First-principles data

DFT-HSE06 gives the Ge_Zr-Sc_Zr complex in baddeleyite (zirconium oxide) (charge 0, spin 1/2, about C1 symmetry, nucleus: Ge with 6 O at 1.86 to 2.02 Å, part of the defect, 1.86 Å from the atom with the most spin) (remark: a lower, rearranged state exists) a ⁷³Ge NQCC (eQV_zz/h) of 6.46 MHz, an asymmetry of the EFG tensor of 0.54, a spin density integrated over the atom's Voronoi cell of -0.006 electrons, a s-projected spin magnetization within the atom's PAW sphere of -0.003 electrons and a site-projected net spin of p character (PAW sphere) of -0.006 electrons.
DFT-HSE06 predicts that the W_Ge defect in rutile germanium oxide (#136) (charge +1, spin 1/2, about D2h symmetry, nucleus: Ge with 6 O at 1.85 to 1.92 Å, 2.95 Å from the atom with the most spin, mean of 2 alike) (remark: the sign means little, as η is near 1) has a ⁷³Ge NQCC (eQV_zz/h) of -19.0 MHz and an asymmetry of the EFG tensor of 0.90.
PBEsol on HSE06 geometries gives Ge on Al's site next to La on Al's site in α-Al2O3 (R-3c) (charge 0, spin 1/2, about C1 symmetry, nucleus: Ge with 6 O at 1.94 to 2.15 Å, part of the defect and with the most spin) (remark: this charge is never the stable one) a ⁷³Ge NQCC (eQV_zz/h) of 18.6 MHz and a spin density integrated over the atom's Voronoi cell of 0.371 electrons.